First-principles data

1. Ba3MgO4 (R-3c): MACE-MPA-0 (machine-learned potential) Voigt–Reuss–Hill shear modulus 30.70 GPa, modulus of elasticity (Hill average) 79.78 GPa, C11 124.1 GPa, C12 52.50 GPa, C13 44.19 GPa, C33 81.75 GPa
2. NaGeP (R3m): PET-OMAD-S (machine-learned potential) Voigt–Reuss–Hill shear modulus 26.15 GPa, modulus of elasticity (Hill average) 64.23 GPa, C11 100.5 GPa, C12 18.67 GPa, C13 16.28 GPa, C33 60.79 GPa
3. Zr3Au2Cd (P4/mmm): PET-OMat-S (machine-learned potential) Voigt–Reuss–Hill shear modulus 27.40 GPa, modulus of elasticity (Hill average) 75.63 GPa, C11 111.8 GPa, C12 98.79 GPa, C13 95.89 GPa, C33 151.7 GPa
4. InGaAl3N5 (R3m): PET-OMAD-S (machine-learned potential) Voigt–Reuss–Hill shear modulus 91.85 GPa, modulus of elasticity (Hill average) 234.6 GPa, C11 317.2 GPa, C12 110.6 GPa, C13 86.81 GPa, C33 379.7 GPa
5. HfNiAl5 (P4/mmm): PET-OMat-S (machine-learned potential) Voigt–Reuss–Hill shear modulus 60.54 GPa, modulus of elasticity (Hill average) 152.8 GPa, C11 200.9 GPa, C12 40.79 GPa, C13 73.26 GPa, C33 189.3 GPa
6. tetragonal SiS2 (I-42d): GGA-PBEsol Voigt–Reuss–Hill shear modulus 19.24 GPa, modulus of elasticity (Hill average) 46.61 GPa, C11 54.37 GPa, C12 -3.29 GPa, C13 26.34 GPa
7. Hg4Cd3Se2Te5 (R3m): PET-OMat-S (machine-learned potential) Voigt–Reuss–Hill shear modulus 14.19 GPa, modulus of elasticity (Hill average) 37.58 GPa, C11 59.15 GPa, C12 25.54 GPa, C13 22.54 GPa, C33 61.45 GPa
8. RbK2ScBr6 (R3): GGA-PBEsol Voigt–Reuss–Hill shear modulus 4.77 GPa, modulus of elasticity (Hill average) 12.86 GPa, C11 22.85 GPa, C12 14.13 GPa, C13 10.90 GPa
9. MgGaAl (I4mm): PET-MAD-S 1.6 (machine-learned potential) Voigt–Reuss–Hill shear modulus 16.00 GPa, modulus of elasticity (Hill average) 43.75 GPa, C11 89.27 GPa, C12 39.41 GPa, C13 35.83 GPa, C33 94.29 GPa
10. Au2HPS4 (P1): PET-MAD-S 1.6 (machine-learned potential) Voigt–Reuss–Hill shear modulus 3.61 GPa, modulus of elasticity (Hill average) 8.99 GPa, ν_VRH 0.244, polycrystalline P-wave velocity 1.504 km s⁻¹, polycrystalline shear wave velocity 0.875 km s⁻¹, ΘD (elastic) 99.69 K
11. Rb2PtF4Cl2 (I4/mmm): PET-MAD-S 1.6 (machine-learned potential) Voigt–Reuss–Hill shear modulus 10.35 GPa, modulus of elasticity (Hill average) 26.34 GPa, C11 43.75 GPa, C12 12.00 GPa, C13 10.22 GPa, C33 26.36 GPa
12. Hf2MoPt (P4/mmm): PET-MAD-S 1.6 (machine-learned potential) Voigt–Reuss–Hill shear modulus 54.96 GPa, modulus of elasticity (Hill average) 147.7 GPa, C11 224.2 GPa, C12 146.8 GPa, C13 108.7 GPa, C33 239.1 GPa
13. RbScCdBr6 (P312): GGA-PBEsol Voigt–Reuss–Hill shear modulus 5.11 GPa, modulus of elasticity (Hill average) 13.62 GPa, C11 28.35 GPa, C12 14.26 GPa, C13 10.08 GPa
14. In3Ga2Al2P7 (R3m): PET-OMat-S+D3(BJ) (machine-learned potential) Voigt–Reuss–Hill shear modulus 37.78 GPa, modulus of elasticity (Hill average) 96.96 GPa, C11 130.2 GPa, C12 48.29 GPa, C13 41.36 GPa, C33 148.9 GPa
15. BaZrSe2 (P6_3/mmc): SevenNet-l3i5 (machine-learned potential) Voigt–Reuss–Hill shear modulus 30.39 GPa, modulus of elasticity (Hill average) 76.98 GPa, C11 74.71 GPa, C12 35.11 GPa, C13 40.90 GPa, C33 129.3 GPa
16. HfTiN2O (I4mm): GGA-PBEsol Voigt–Reuss–Hill shear modulus 43.27 GPa, modulus of elasticity (Hill average) 119.7 GPa, C11 209.9 GPa, C12 159.2 GPa, C13 131.9 GPa
17. NbV3Ni4 (I4mm): PET-OMat-S (machine-learned potential) Voigt–Reuss–Hill shear modulus 55.22 GPa, modulus of elasticity (Hill average) 150.9 GPa, ω_max(Γ) of the simulation cell 293.4 cm-1, mixing energy relative to NbNi and VNi in the P4/nmm structure 25.44 meV atom⁻¹, ν_VRH 0.366, polycrystalline P-wave velocity 5.784 km s⁻¹
18. Ca2YGa3 (P4/mmm): PET-MAD-S 1.6 (machine-learned potential) Voigt–Reuss–Hill shear modulus 30.72 GPa, modulus of elasticity (Hill average) 74.41 GPa, C11 64.31 GPa, C12 32.47 GPa, C13 31.46 GPa, C33 66.89 GPa
19. NaInTiF6 (P312): PET-MAD-S 1.6 (machine-learned potential) Voigt–Reuss–Hill shear modulus 7.78 GPa, modulus of elasticity (Hill average) 21.28 GPa, C11 43.32 GPa, C12 32.08 GPa, C13 15.41 GPa, C33 34.93 GPa
20. Ru2ZnAl3 (Cmmm): PET-OMAD-S (machine-learned potential) (remark: doubtful: the cell is unstable against strain in DFT) Voigt–Reuss–Hill shear modulus 48.48 GPa, modulus of elasticity (Hill average) 132.7 GPa, ν_VRH 0.368, polycrystalline P-wave velocity 5.678 km s⁻¹, polycrystalline shear wave velocity 2.595 km s⁻¹, ΘD (elastic) 366.6 K
21. FeIrCu2 (P4mm): PET-OMat-S (machine-learned potential) (remark: not the ground state) Voigt–Reuss–Hill shear modulus 92.28 GPa, modulus of elasticity (Hill average) 216.9 GPa, C11 254.8 GPa, C12 11.61 GPa, C13 81.56 GPa, C33 148.6 GPa
22. Zn2SnGePAs3 (P1): GGA-PBEsol Voigt–Reuss–Hill shear modulus 37.93 GPa, modulus of elasticity (Hill average) 95.85 GPa, ω_max(Γ) of the simulation cell 341.2 cm-1, mixing energy relative to Zn2Ge2PAs3 and Zn2Sn2PAs3 in the C2 structure 5.554 meV atom⁻¹, ν_VRH 0.263, polycrystalline P-wave velocity 4.754 km s⁻¹
23. BaGaAs (P3m1): PET-OMAD-S (machine-learned potential) Voigt–Reuss–Hill shear modulus 19.66 GPa, modulus of elasticity (Hill average) 51.17 GPa, C11 68.76 GPa, C12 26.43 GPa, C13 35.45 GPa, C33 54.99 GPa
24. Sb4Se4BrCl3 (P3m1): PET-OMat-S+D3(BJ) (machine-learned potential) Voigt–Reuss–Hill shear modulus 11.47 GPa, modulus of elasticity (Hill average) 29.19 GPa, C11 55.70 GPa, C12 18.45 GPa, C13 10.96 GPa, C33 22.57 GPa